GFN1-xTB (tight binding) gives AlGaIn2N4 (Cm) a volume of 14.8 Å3/atom.
SevenNet-l3i5 (machine-learned potential) predicts that NbZrHf2O8 (Amm2) has a volume of 11.4 Å3/atom.
PBE+D3(BJ) predicts that ordered AlP0.5As0.5 (R3m) (-1.5% uniaxial strain parallel to [0001]) has a directionally averaged hole effective mass (harmonic mean) of 0.281 m₀.
MACE-MPA-0 (machine-learned potential) predicts that Co7Mn (Cmm2) (+2% uniaxial strain parallel to [100]) has a strain energy of 2.555 meV atom⁻¹ and an applied uniaxial stress (σ > 0 for tension) of 3.589 GPa.
EAM (force field) gives Ni5PtCoFe (P4/mmm) (+1.2% uniaxial strain parallel to [110]) a volume of 11.3 Å3/atom.
MACE-MPA-0 (machine-learned potential) gives Al8Co2CdCa (Cmmm) a bulk modulus B0 of 75 GPa.
PBEsol predicts that AlGa2ScO6 (R3) has a volume of 9.8 Å3/atom.
r²SCAN predicts that Mo3WS6Se2 (Pm) has a directionally averaged hole effective mass (harmonic mean) of 0.725 m₀.
PBEsol gives CdZnTe2 (P3m1) (+1% biaxial strain in the (0001) plane) a computed electronic band gap of 0.56 eV.
r²SCAN gives C11b NbSi2 (I4/mmm) (remark: without LO-TO splitting) a maximum zone-center phonon frequency (no LO-TO splitting) of 333 1/cm.
PBE predicts that a sheet of TiTe2 (+2.4% biaxial strain in its plane) has an electron work function of 4.94 eV.
PBEsol predicts that tetragonal Ruddlesden-Popper Sr3Hf2O7 (I4/mmm) (+1% uniaxial strain along [110]) has a volume of 14.5 Å3/atom.